LAK with a full core hole on r2SCAN geometries gives an O atom (of a hydroxyl; neighbours Zn at 2.05 Å (which has 5 O), In at 2.16 Å (6 O), In at 2.63 Å (6 O); H at 0.975 Å; 0.97 Å from the defect) at interstitial H (charge +1; as a hydroxyl; nearest metals Zn at 2.4 Å, Ga at 2.5 Å, In at 2.6 Å, In at 2.9 Å and Ga at 3.0 Å) in amorphous InGaZnO_x (In/Ga/Zn molar ratio 3/2/1) (1 eV broadening, energy scale calibrated to ZnO's measured peak) (remark: not checked against measurements; a learned potential made the glass) an absolute height of the 1st of 2 peaks in the oxygen K-edge absorption spectrum of 1.05 Mb and a peak absorption cross section at the oxygen K edge (2nd peak out of 2) of 1.32 Mb.

LAK with a full core hole on r2SCAN geometries predicts that an O atom (neighbours Zn at 1.89 Å (which has 4 O), Zn at 1.99 Å (4 O), In at 2.08 Å (5 O)) in amorphous InGaZnO4 of low density (5.24 g/cm³) (defect-free, quenched sample 6, 1 eV broadening, energy scale calibrated to ZnO's measured peak) (remark: not checked against measurements; a learned potential made the glass) has an absolute height of the 1st of 2 peaks in the oxygen K-edge absorption spectrum of 0.97 Mb and a peak absorption cross section at the oxygen K edge (2nd peak out of 2) of 0.55 Mb.